Simulation summary

Compound	Case	Method	Remark	Result
gaseous RuCl2Br2	name: dibromodichlororuthenium	r2SCAN-D4//ωB97X-D3(BJ)	not checked against measurements	vertical ionization energy 8.85 eV; adiabatic ionization energy 8.88 eV; vertical electron affinity 2.73 eV; adiabatic electron affinity 3.86 eV; anion vertical detachment energy 4.23 eV
gaseous FeH2(CO)2	name: dicarbonyldihydridoiron	ωB97M-V//ωB97X-D3(BJ)	not checked against measurements	vertical ionization energy 8.97 eV; adiabatic ionization energy (the cation is rearranged) 6.57 eV; vertical electron affinity 1.05 eV
gaseous WI2	name: tungsten diiodide	CCSD(T)//ωB97X-D3(BJ)	not checked against measurements	vertical ionization energy 7.65 eV; adiabatic ionization energy 7.62 eV; adiabatic electron affinity 2.37 eV
gaseous InMe3(NMe3)	name: trimethyl(trimethylamine)indium	B2GP-PLYP-D3(BJ)//ωB97X-D3(BJ)	not checked against measurements	vertical ionization energy 8.27 eV; adiabatic ionization energy 7.27 eV
gaseous MoCl3Br	name: bromotrichloromolybdenum	PBE0-D3(BJ)//ωB97X-D3(BJ)	not checked against measurements	vertical ionization energy 8.83 eV; adiabatic ionization energy 8.68 eV; vertical electron affinity 2.00 eV; adiabatic electron affinity 2.72 eV; anion vertical detachment energy 3.43 eV
gaseous CoCp(CO)2	name: dicarbonyl(cyclopentadienyl)cobalt	CCSD(T)//ωB97X-D3(BJ)	-	vertical ionization energy 7.90 eV
gaseous CdI	name: cadmium monoiodide	CCSD(T)//ωB97X-D3(BJ)	not checked against measurements	vertical ionization energy 8.10 eV; adiabatic ionization energy 8.10 eV; adiabatic electron affinity 2.49 eV
gaseous Ta(SiMe3)Cl4	name: tetrachloro(trimethylsilyl)tantalum	ωB97M-V//ωB97X-D3(BJ)	not checked against measurements	vertical ionization energy 8.99 eV; adiabatic ionization energy (the cation is rearranged) 7.07 eV; vertical electron affinity 1.89 eV; adiabatic electron affinity 2.33 eV; anion vertical detachment energy 2.72 eV
gaseous GaMe3(NH3)	name: amminetrimethylgallium	ωB97M-V//ωB97X-D3(BJ)	not checked against measurements	vertical ionization energy 8.84 eV; adiabatic ionization energy 7.81 eV
gaseous InMe(dmae)	name: (2-dimethylaminoethoxo)(methyl)indium	ωB97M-V//ωB97X-D3(BJ)	not checked against measurements	vertical ionization energy 6.55 eV; adiabatic ionization energy 5.46 eV; vertical electron affinity 0.72 eV; adiabatic electron affinity 1.32 eV; anion vertical detachment energy 1.77 eV
gaseous MnO	name: manganese monoxide	PBE0-D3(BJ)//ωB97X-D3(BJ)	-	vertical ionization energy 8.78 eV
gaseous [AlMe2(OiPr)]2	name: isopropoxodimethylaluminium dimer	B2GP-PLYP-D3(BJ)//ωB97X-D3(BJ)	not checked against measurements	vertical ionization energy 8.68 eV; adiabatic ionization energy 8.06 eV